DFT results

We ran DFT (LDA) on a Pb-on-Sb substitution (site 2 of 2) in hexagonal GeSb4Te7 (No. 164) (site fraction 1/12) and found that its calculated gap between filled and empty levels is 0.000 eV.
When a neutral H interstitial defect in Pb5Sn2S4Se3 (No. 5) (calculated in a cell of 28 atoms) is calculated with DFT-PBEsol, the calculated gap between filled and empty levels is 0.000 eV.
We ran rev-vdW-DF2 on PdSeS (P21/c) and found that its calculated gap between filled and empty levels is 0.000 eV.
We ran hybrid DFT (HSE06) on Sn2STe (R-3m) and found that its calculated gap between filled and empty levels is 0.000 eV.
When Pb substituting for In in InGa3TeSe3 (P3m1) (1 in 4) is calculated with vdW-DF-cx (remark: doubtful: the moment doesn't fit the electron count, so bands are partly filled on this k-mesh), the calculated gap between filled and empty levels is 0.000 eV.
We ran AM05 on neutral Co on the Al site in cobalt blue (CoAl2O4) (calculated in a cell of 28 atoms) and found that its calculated gap between filled and empty levels is 0.341 eV.
When BiCl (No. 12) is calculated with rVV10, the calculated gap between filled and empty levels is 0.179 eV.
We ran DFT-PBEsol on ordered Ge0.875Si0.125 (No. 38) and found that its calculated gap between filled and empty levels is 0.142 eV.
We ran hybrid DFT (HSE06) on neutral Si on the Ge site (next to 4 Si) in SnSi2CGe2 (No. 156) (calculated in a cell of 24 atoms) and found that its calculated gap between filled and empty levels is 0.050 eV.
When a neutral Sb vacancy (site 2 of 2) in ordered InP0.6Sb0.4 (No. 8) (calculated in a cell of 30 atoms) is calculated with TPSS, the calculated gap between filled and empty levels is 0.000 eV.
When the neutral O self-interstitial in cuprite Cu2O (calculated in a cell of 24 atoms) is calculated with rev-vdW-DF2 (remark: doubtful: the moment doesn't fit the electron count, so bands are partly filled on this k-mesh), the calculated gap between filled and empty levels is 0.000 eV.
We ran PW91 on a neutral Sb vacancy (site 1 of 2) in ordered AlAs0.5Sb0.5 (No. 21) (calculated in a cell of 24 atoms) and found that its calculated gap between filled and empty levels is 0.000 eV.
When ordered GeTe0.25Se0.75 (No. 160) is calculated with DFT-PBEsol, the calculated gap between filled and empty levels is 0.100 eV.
When a Bi-on-Sn substitution in antiperovskite Sr3SnO (No. 221) (site fraction 1/7) is calculated with AM05, the calculated gap between filled and empty levels is 0.000 eV.
We ran DFT (LDA) on Te substituting for I in KIF4 (Fmmm) (1 in 4) and found that its calculated gap between filled and empty levels is 0.667 eV.
We ran DFT (LDA) on an As-on-Se substitution (next to 4 Pb and 2 Sn) in PbSn4Se5 (No. 139) (20% As-doped) and found that its calculated gap between filled and empty levels is 0.000 eV.